Calculated properties

Task: estimate the SOGGA result for a Ti substitutional on Nb (next to 2 Al, 6 Mo and 6 Nb) in Nb₆Mo₅Al (space group C2/m, no. 12) (1 of 12 replaced).
Answer: substitution energy -0.17 eV

Q: What does vdW-DF3-opt1 give for a Ti substitutional on Ca (17-fold site) in CaSi₃ (space group I4/mmm, no. 139) (1 of 16 replaced) (remark: doubtful: it includes the strain energy of another functional's geometry)?
A: The substitution energy is 1.45 eV.

Q: What does r2SCAN+SOC give for a Te substitutional on P in Zn₂Si₂PAs₃ (space group C2, no. 5) (1 of 4 replaced)?
A: The substitution energy is 1.82 eV.

Task: estimate the PET-MAD-S 1.6 (machine-learned potential) result for a Bi substitutional on Te in Ga₂SeTe₂ (space group Cm, no. 8) (1 of 14 replaced).
Answer: substitution energy 1.25 eV

Task: estimate the AM05 result for a Ni substitutional on Fe in FeAuZn (space group P4/nmm, no. 129) (1 of 8 replaced) (remark: doubtful: it includes the strain energy of another functional's geometry).
Answer: substitution energy -0.44 eV

Q: What does HSE06 give for Ge substituting for Sn in MoRh6Sn (space group P4/mmm) (1 in 4) (remark: doubtful: it includes the strain energy of another functional's geometry)?
A: The substitution energy is 0.21 eV.

Task: estimate the PBEsol result for a Ga substitutional on Zn (next to 6 Pd and 8 Zn) in Pd₂Zn₃ (space group R3̄m, no. 166) (1 of 21 replaced).
Answer: substitution energy -0.33 eV

Q: What does PET-OMAD-S (machine-learned potential) give for a Ca substitutional on Sr (18-fold site) in Sr₃Ag₉In₂ (space group C2/m, no. 12) (1 of 6 replaced)?
A: The substitution energy is 0.24 eV.

Q: What does r2SCAN+SOC give for an In substitutional on Ge (site 3 of 3) in Y₂Pt₃AlGe₄ (space group P4̄m2, no. 115) (1 of 16 replaced) (remark: doubtful: it includes the strain energy of another functional's geometry)?
A: The substitution energy is 0.83 eV.

Q: What does r2SCAN give for N substituting for O in ScO (space group P63/mmc) (1 in 18)?
A: The substitution energy is 1.87 eV.

Q: What does BEEF-vdW give for an Au substitutional on Ag in Ag₂ZnIn (space group I4/mmm, no. 139) (1 of 16 replaced) (remark: doubtful: it includes the strain energy of another functional's geometry)?
A: The substitution energy is -0.24 eV.

Task: estimate the PET-OMat-S (machine-learned potential) result for an In substitutional on Au in PdAuO₂ (space group P6₃/mmc, no. 194) (1 of 8 replaced).
Answer: substitution energy -1.26 eV

Task: estimate the PET-OMat-S (machine-learned potential) result for a Pd substitutional on Zn in chalcopyrite-type zinc tin antimonide (1 of 10 replaced).
Answer: substitution energy 0.21 eV

Task: estimate the PET-OMat-S (machine-learned potential) result for an In substitutional on Ta (11-fold site) in Ta₅Si₃ (pentatantalum trisilicide) (space group Fmmm, no. 69) (1 of 20 replaced).
Answer: substitution energy 2.94 eV

Task: estimate the PBEsol result for a Sc substitutional on Sr in Ba₅Sr₂Ca₅ (space group C2/m, no. 12) (1 of 6 replaced).
Answer: substitution energy 1.05 eV

Task: estimate the BEEF-vdW result for Y substituting for La in CaLaFe2O6 (space group Pmn21) (1 in 4) (remark: doubtful: it includes the strain energy of another functional's geometry).
Answer: substitution energy 0.25 eV